DFT results

compound	case	theory	remark	Zr 3d5/2 CLS relative to the substrate component [eV]
surface-hydroxylated m-ZrO2(-111) (4.5 OH_br/nm²)	surface Zr atom (bonded to 6 O, and to Cl of the adsorbate; 1.7 Å below the adsorbate-free surface's top heavy atom; one of 2 alike) beside intact adsorbed Si2Cl6, areal coverage of 0.75 per square nanometer	PBEsol ΔSCF on r²SCAN+rVV10 geometries	its lab check passed, but had no case like this; partly dissociated, with a bond stretched by over 18%; a bond of the surface opens; less sure for a transition metal in a compound	0.15